formula  theory  remark  result
glassy (SiO₂)₀.₈₇₆(B₂O₃)₀.₀₉(Na₂O)₀.₀₃₄  r2SCAN with HSE06's shift  a learned potential made the glass  calculated Tauc gap 7.91 eV; refractive index at 633 nm 1.469
HfSrSiOx glass (Hf:Sr:Si = 58:23:19)  r2SCAN with HSE06's shift  a learned potential made the glass  calculated Tauc gap 5.65 eV; refractive index at 633 nm 1.890
amorphous Al50Mg21Si18K11 oxide  r2SCAN with HSE06's shift  a learned potential made the glass  calculated Tauc gap 5.46 eV; refractive index at 633 nm 1.591
glassy Ge₂₄Te₄₀Se₃₆  r2SCAN with HSE06's shift  a learned potential made the glass; this method failed a lab check: Tauc gap, between like materials  calculated Tauc gap 0.960 eV
glassy Si₀.₈₅Sr₀.₁₅O₀.₇₀₅N₀.₇₆₃  r2SCAN with HSE06's shift  a learned potential made the glass  calculated Tauc gap 5.03 eV; refractive index at 633 nm 1.785
amorphous Al36Zr29Hf18Si17 oxide  r2SCAN with HSE06's shift  a learned potential made the glass  calculated Tauc gap 5.50 eV; refractive index at 633 nm 1.890
glassy (Ta₂O₅)₀.₂₆₆(TeO₂)₀.₇₃₄  r2SCAN with HSE06's shift  a learned potential made the glass  calculated Tauc gap 3.89 eV; refractive index at 633 nm 2.140
glassy (Al₂O₃)₀.₇₉(Lu₂O₃)₀.₁₁₄(SiO₂)₀.₀₉₅  r2SCAN with HSE06's shift  a learned potential made the glass  calculated Tauc gap 5.68 eV; refractive index at 633 nm 1.697
glassy Si₀.₅₇Mg₀.₄₃O₀.₇₃₇N₀.₅₅₆  r2SCAN with HSE06's shift  a learned potential made the glass  calculated Tauc gap 4.91 eV; refractive index at 633 nm 1.772
glassy (HfO₂)₀.₄₆₂(ZrO₂)₀.₃₃₃(Al₂O₃)₀.₀₇₅(SiO₂)₀.₁₂₉  r2SCAN with HSE06's shift  a learned potential made the glass  calculated Tauc gap 5.40 eV; refractive index at 633 nm 2.013
glassy Si₃₉Sb₁₉Te₁₁Se₃₁  r2SCAN with HSE06's shift  a learned potential made the glass; this method failed a lab check: Tauc gap, between like materials  calculated Tauc gap 1.15 eV
amorphous Al42Zr37Hf21 oxide  r2SCAN with HSE06's shift  a learned potential made the glass  calculated Tauc gap 5.38 eV; refractive index at 633 nm 1.988
amorphous Si63Zn25Al12 oxide  r2SCAN with HSE06's shift  a learned potential made the glass  calculated Tauc gap 4.73 eV; refractive index at 633 nm 1.568
glassy (HfO₂)₀.₉₃(SrO)₀.₀₇  r2SCAN with HSE06's shift  a learned potential made the glass  calculated Tauc gap 5.40 eV; refractive index at 633 nm 2.080
glassy (Al₂O₃)₀.₈₁₈(HfO₂)₀.₁₈₂  r2SCAN with HSE06's shift  a learned potential made the glass  calculated Tauc gap 6.07 eV; refractive index at 633 nm 1.726
glassy (GeO₂)₀.₆₉₄(Bi₂O₃)₀.₁₇₆(TiO₂)₀.₁₂₉  r2SCAN with HSE06's shift  a learned potential made the glass  calculated Tauc gap 4.20 eV; refractive index at 633 nm 1.994